Computed values

Task: estimate the r2SCAN meta-GGA result for a neutral Zn vacancy (next to 6 Ag, 2 Al and 4 Zn) in Ag3Zn4Al2 (C2/m) (36-atom cell).
Answer: density of states within about 0.4 eV of the Fermi energy 0.292 states/eV per atom

Task: estimate the GGA-PBEsol result for Ti2TaVN2 (P4mm).
Answer: density of states within about 0.4 eV of the Fermi energy 0.537 states/eV per atom

Task: estimate the HSE06 hybrid DFT result for Ti substituting for Zr in Hf2ZrRhAu2Al3 (Amm2) (1 in 4).
Answer: density of states within about 0.4 eV of the Fermi energy 0.382 states/eV per atom

Task: estimate the rev-vdW-DF2 result for a Ge dopant on an In site in La6In2NF (Fm-3m) (1 in 8).
Answer: density of states within about 0.4 eV of the Fermi energy 0.673 states/eV per atom

Q: What does GGA-PBEsol give for a Bi dopant on a Sn site in Au3SnSb2 (I4/mmm) (1 in 5)?
A: The density of states within about 0.4 eV of the Fermi energy is 0.421 states/eV per atom.

Task: estimate the r²SCAN+D3(BJ)-ATM+SOC result for Ta16CaPd15 (I4mm).
Answer: density of states within about 0.4 eV of the Fermi energy 0.681 states/eV per atom

Q: What does LAK give for Ta3Au (P4/mmm)?
A: The density of states within about 0.4 eV of the Fermi energy is 0.826 states/eV per atom.

Q: What does vdW-DF2 give for a P dopant on a N site in K3N (P63/mcm) (1 in 6)?
A: The density of states within about 0.4 eV of the Fermi energy is 0.841 states/eV per atom.

Q: What does r2SCAN meta-GGA give for Cl substituting for O (site 6 of 8) in Hf2WTiO8 (Pm) (1 in 16) (remark: doubtful)?
A: The density of states within about 0.4 eV of the Fermi energy is 0.146 states/eV per atom, the spin polarisation in the vicinity of the Fermi level is 94.85 %, the total magnetic moment per cell is 5 μB and the max. atomic spin moment ms is 1.435 μB.

Task: estimate the HSE06 hybrid DFT result for Sr2Ni3(110) surface (Cmce) (6.7 Å film).
Answer: density of states within about 0.4 eV of the Fermi energy 0.515 states/eV per atom

Q: What does r2SCAN meta-GGA give for Ba2Ti6O13 (C2/m)?
A: The density of states within about 0.4 eV of the Fermi energy is 0.303 states/eV per atom.

Task: estimate the OFR2 result for Bi substituting for V in V2AlC MAX phase (P63/mmc) (1 in 16).
Answer: density of states within about 0.4 eV of the Fermi energy 0.607 states/eV per atom